r²SCAN+rVV10 on r²SCAN geometries gives the recoil ejection of HfCl from the surface of rearranged form of bare monoclinic HfO2(001), then modified (added HCl: 5.7 per nm²) (kick along the outward normal to the group HfCl as a whole, which has 5 Hf-O and 1 Hf-Cl bonds to the surface and whose Hf lies 2.21 Å below the highest atom, 1.06 nm² cell at 0 K) (remark: not checked against measurements) an E_removal (neutral HfCl to infinite separation, unrelaxed) of 20.93 eV.